First-principles data

When GaPt₂Ti₃ (No. 123) is calculated with r²SCAN+SOC, the energy of formation is -0.81 eV/atom.
We ran HSE06 on 1T-PtSe2 (P-3m1) (on the lattice of CrSe2) and found that its theoretical band gap is 0.70 eV. Experimentally, PtSe2 (1T, P-3m1) has a band gap of 0.62 eV (film, bilayer, scanning tunneling spectroscopy).